Simulation summary

Formula & Space group & Case & Method & Remark & Energy of substitution [eV] \\
\hline
Na4CoO4 & P-1 & Cl substituting for O (site 4 of 4), 1 in 16 & r²SCAN+rVV10 & not the ground state & 0.3 \\
Ag$_{5}$PO$_{4}$Te & P4/nmm & substitutional Bi on the Te site (Bi$_{Te}$), 1 in 4 & r²SCAN+SOC & - & 1.0 \\
tetragonal CuSrO$_{2}$ & - & substitutional Na on the Sr site (Na$_{Sr}$), 1 in 8 & PBEsol & doubtful & 3.8 \\
wurtzite ZnTe & - & substitutional Sn on the Zn site (Sn$_{Zn}$), 1 in 18 & rVV10 & doubtful: it includes the strain energy of another functional's geometry & 1.4 \\
AlIn$_{3}$O$_{6}$ & P-6m2 & substitutional P on the O site (P$_{O}$) (next to 4 In), 1 in 18 & PBEsol & - & 5.0 \\
Fr$_2$AgBiI$_6$ & #225 & Ge$_\text{Bi}$, sublattice concentration 1/4 & r²SCAN+SOC & doubtful: it includes the strain energy of another functional's geometry & 0.9 \\
UOS & P4/nmm & Br substituting for S, 1 in 8 & HSE06 & doubtful: it includes the strain energy of another functional's geometry & 0.6 \\
Cd$_{3}$Mg$_{2}$Se$_{5}$ & I-4m2 & substitutional As on the Se site (As$_{Se}$) (site 1 of 3), 1 in 25 & PET-OMat-S (machine-learned potential) & - & 1.6 \\
CaAl2O4 & P21/m & Pb substituting for Al (site 1 of 2), 1 in 8 & AM05 & doubtful: it includes the strain energy of another functional's geometry & 7.7 \\
Au$_{2}$Ca$_{2}$Ba & Cmc2$_{1}$ & substitutional Sr on the Ba site (Sr$_{Ba}$), 1 in 6 & BLYP & doubtful: it includes the strain energy of another functional's geometry & 0.0 \\
FeLi$_{2}$SiO$_{4}$ & Pmn2$_{1}$ & substitutional Cu on the Fe site (Cu$_{Fe}$), 1 in 4 & PBEsol & - & -0.1 \\
In$_{5}$NAs$_{4}$ & I-4 & substitutional Cd on the In site (Cd$_{In}$) (next to 4 As), 1 in 20 & HSE06 & - & 1.2 \\
Ga$_{7}$Pt$_{2}$Sc & Fmmm & substitutional Si on the Ga site (Si$_{Ga}$) (12-fold site), 1 in 21 & PBEsol & - & 0.5 \\
scheelite-type HfGeO$_{4}$ & - & substitutional Mn on the Ge site (Mn$_{Ge}$), 1 in 4 & r2SCAN & - & 0.6 \\
Al$_{5}$Cu$_{3}$Ir$_{2}$ & C2/m & substitutional Zn on the Cu site (Zn$_{Cu}$) (10-fold site), 1 in 12 & PET-OMAD-S (machine-learned potential) & - & 0.1 \\
W4SSe6Te & P3m1 & I substituting for Te, 1 in 4 & PET-MAD-S 1.6+D3(BJ) (machine-learned potential) & - & 0.8 \\
Sn$_{4}$TaS$_{6}$Se$_{4}$ & P3m1 & substitutional Bi on the Sn site (Bi$_{Sn}$) (site 2 of 4), 1 in 12 & r²SCAN-L & doubtful: it includes the strain energy of another functional's geometry & 1.2 \\
Nb & - & Ru on a lattice site (Ru$_{Nb}$), 1 in 32 & MACE-MPA-0 (machine-learned potential) & - & -1.1 \\
α-Sn & Fd-3m & Ru on a lattice site (Ru$_{Sn}$), 1 in 32 & OFR2 & doubtful: it includes the strain energy of another functional's geometry & 2.0 \\
GaRhMg$_{2}$ & P6$_{3}$/mmc & substitutional Al on the Ga site (Al$_{Ga}$), 1 in 8 & LDA & doubtful: it includes the strain energy of another functional's geometry & -0.1 \\
AlCuTe$_{2}$ & I-42d & substitutional Ag on the Cu site (Ag$_{Cu}$), 1 in 8 & r2SCAN & - & 0.1 \\
BiCoAsO$_{5}$ & P-1 & substitutional Sb on the Bi site (Sb$_{Bi}$), 1 in 4 & HSE06 & - & -0.1 \\
MnGa4 & Im-3m & Al substituting for Mn, 1 in 8 & MACE-MPA-0 (machine-learned potential) & - & 2.7 \\
scheelite-type ZrSiO$_{4}$ & - & substitutional As on the Si site (As$_{Si}$), 1 in 4 & r²SCAN+D3(BJ)-ATM & - & 6.8 \\
Zr$_{5}$Te$_{6}$ & P-3m1 & substitutional Br on the Te site (Br$_{Te}$) (site 3 of 3), 1 in 18 & HSE06 & - & 0.5 \\
GaAs & - & substitutional Cl on the As site (Cl$_{As}$), 1 in 27 & PET-OMat-S (machine-learned potential) & - & 0.2 \\
GaZr$_{2}$C & R3m & substitutional Li on the Ga site (Li$_{Ga}$), 1 in 7 & PET-OMat-S (machine-learned potential) & - & 1.4 \\
PtSrBaGe & R3m & substitutional Al on the Ge site (Al$_{Ge}$), 1 in 7 & r²SCAN+SOC & - & 0.3 \\
L10 RhV & - & substitutional Ru on the vanadium site (Ru$_{V}$), 1 in 16 & r2SCAN & doubtful: the cells may be in different spin or electronic states, so their differences needn't come from the stated change & 0.1 \\
TiS & P-6m2 & substitutional Sc on the Ti site (Sc$_{Ti}$), 1 in 18 & PET-MAD-S 1.6 (machine-learned potential) & - & -0.8 \\
Al$_{6}$Zn$_{2}$Ag$_{3}$ & R-3m & substitutional Sn on the Al site (Sn$_{Al}$) (next to 9 Al and 3 Zn), 1 in 24 & r²SCAN+D3(BJ)-ATM & doubtful: it includes the strain energy of another functional's geometry & 0.9 \\
Al$_{2}$Ga$_{2}$As$_{3}$Sb & Cmm2 & substitutional S on the As site (S$_{As}$) (site 1 of 2), 1 in 12 & PBEsol & - & 0.0 \\